DFT results

* interstitial hydrogen near the interface between amorphous SiO2 and the underlying amorphous InGaZnO4, depth of 5.7 Å in amorphous SiO2 from interface 1, 1 O neighbor(s) in charge state +1, 1 Si neighbor(s) in charge state -1, E_F = E_VBM of a-InGaZnO4, referenced to molecular H2: HISS (remark: one site in one model; not checked against measurements) formation energy (charge 0) 2.27 eV
* Hf/N-terminated HfN(100) with adsorbed Hf(NH)F4: r²SCAN+rVV10//rev-vdW-DF2 (remark: the same calculation in rev-vdW-DF2 missed its lab check; the program warned about an electronic state) formation energy (against Hf(s), HF(g), NH3(g) and H2(g)) -12.98 eV
* atomic B adsorbate/RhAl(110) (mixed Al/Rh termination): optB88-vdW//rev-vdW-DF2 (remark: the same calculation in rev-vdW-DF2 missed its lab check) formation energy (against BH3(g) and H2(g)) -0.39 eV
* atomic Mo adsorbed on Mo/Si-terminated tetragonal MoSi2(110): optB88-vdW//rev-vdW-DF2 (remark: the same calculation in rev-vdW-DF2 missed its lab check) formation energy (against Mo(s)) 1.80 eV
* CHCO* on Mo(110): rev-vdW-DF2 (remark: this method missed its lab check) formation energy (against CH4(g), H2O(g) and H2(g)) 1.17 eV
* adsorbed CH3N on Si-terminated CoSi2(111): r²SCAN+rVV10//rev-vdW-DF2 (remark: the same calculation in rev-vdW-DF2 missed its lab check) formation energy (against CH4(g), NH3(g) and H2(g)) 1.20 eV
* CCHCHCHC/C49-TiSi2(021) (Si-terminated, a < c < b): rev-vdW-DF2 (remark: this method missed its lab check) formation energy (against CH4(g) and H2(g)) 5.85 eV
* cyclo[CH(SiCl2)CHCHCHCH] adsorbed on Si-terminated TiSi(210) (axes b < c < a): optB88-vdW//rev-vdW-DF2 (remark: the same calculation in rev-vdW-DF2 missed its lab check) formation energy (against HCl(g), SiH4(g), CH4(g) and H2(g)) 2.13 eV
* star-C4 adsorbed on Rh(211), star-C4: three bare carbon atoms around a fourth: r²SCAN+rVV10//rev-vdW-DF2 (remark: the same calculation in rev-vdW-DF2 missed its lab check; the slab's lower magnetic state isn't used) formation energy (against CH4(g) and H2(g)) 6.96 eV
* CHCC(CH)CHC* on Ru(10-15): RPBE//rev-vdW-DF2 (remark: the same calculation in rev-vdW-DF2 missed its lab check) formation energy (against CH4(g) and H2(g)) 8.13 eV
* CHC adsorbed on Ni/Si-terminated NiSi(111) precovered with 13.0 Si per nm², 1.16 nm² cell: r²SCAN+rVV10//rev-vdW-DF2 (remark: the same calculation in rev-vdW-DF2 missed its lab check on clean surfaces) formation energy (against CH4(g) and H2(g)) 3.14 eV, change in adsorption energy from the clean surface (positive if weaker) -0.07 eV
* CHC adsorbed on Si-terminated tetragonal WSi2(112): r²SCAN+rVV10//rev-vdW-DF2 (remark: the same calculation in rev-vdW-DF2 missed its lab check) formation energy (against CH4(g) and H2(g)) 2.64 eV